| Formula | Space group | System | lab value | Functional | Remark | Result |
|---|---|---|---|---|---|---|
| orthorhombic Mg2La3Au3Sn intermetallic | Amm2, no. 38 | - | - | r2SCAN | - | ΔEf -0.8 eV/atom |
| cubic barium lead hafnium oxide (BaPbHf2O6) | Fm-3m, no. 225 | - | - | PBEsol | - | theoretical bandgap 3.0 eV |
| orthorhombic Sc6Ru5Co intermetallic | Immm, no. 71 | (001) facet, film thickness 20.0 Å | - | HISS | - | density of electronic states g(E) within roughly 0.2 eV on either side of the Fermi level 0.475 states/eV per atom |
| tetragonal Pd9GaSn2 intermetallic | I4mm, no. 107 | V_Pd^{0} (site 4 of 6), supercell of 24 atoms | - | HSE06 | - | density of electronic states g(E) within roughly 0.4 eV on either side of the Fermi level 0.283 states/eV per atom |
| orthorhombic Sr2Ag4Zn3In intermetallic | C222, no. 21 | Cu_Zn (8-fold site), 1 out of 9 | - | r2SCAN | - | unit-cell edge length a 6.340 Å; cell length b 6.305 Å; lattice parameter c 11.22 Å; average distance from the dopant site to its 8 nearest neighbors 2.913 Å; per-atom volume change ΔV/V0 -0.587 % |
| CaLaAg4Si4 | P4/mmm | Sb substituting for Si (site 1 of 2), 1 in 16 | - | PBEsol | - | density of electronic states g(E) within roughly 0.4 eV on either side of the Fermi level 0.270 states/eV per atom |
| orthorhombic YScPd intermetallic | Pnma, no. 62 | (001) facet, film thickness 4.2 Å | - | r2SCAN | - | specific surface energy 1.0 J m-2 |
| monoclinic Ga2Al2Sb3P | Pm, no. 6 | - | - | PBEsol+D3(BJ) | doubtful: it includes the strain energy of another functional's geometry | ΔEf -0.1 eV/atom |
| triclinic barium iodide (BaI4) | P-1, no. 2 | (100) facet, film thickness 17.2 Å | - | HSE06 | - | theoretical bandgap 2.4 eV |
| tetragonal zirconium titanium nitride (Zr3TiN4) | I4/mmm, no. 139 | (100) facet, film thickness 9.0 Å | - | PBEsol | - | specific surface energy 1.6 J m-2 |
| monoclinic La4RuZn2 intermetallic | C2/m, no. 12 | - | - | rev-vdW-DF2 | - | density of electronic states g(E) within roughly 0.2 eV on either side of the Fermi level 0.943 states/eV per atom |
| orthorhombic MgPd2 intermetallic | Pnma, no. 62 | (100) facet, film thickness 10.9 Å | - | r2SCAN | - | theoretical bandgap 0.0 eV |
| cubic V (vanadium) | Fd-3m, no. 227 | (001) facet, film thickness 8.0 Å | V (bcc, Im-3m): mean surface energy = 2.5 J/m² | PBEsol | - | specific surface energy 2.9 J m-2 |
| Cr3Fe | R-3m | (0001) surface, 6.4 Å film | - | r2SCAN | doubtful | net magnetization 0.8 μB/atom |
| rhombohedral cadmium manganese bromide (CdMnBr4) | R-3m, no. 166 | V_Cd^{0}, supercell of 24 atoms | - | LDA | doubtful: the moment doesn't fit the electron count, so bands are partly filled on this k-mesh | total spin magnetic moment of the cell 19.44 μB; maximum spin magnetic moment on a single atom 4.271 μB |
| tetragonal chromium cobalt boride (Cr2CoB2) | P4/mbm, no. 127 | - | - | SevenNet-l3i5 (machine-learned potential) | - | incompressibility 291 GPa |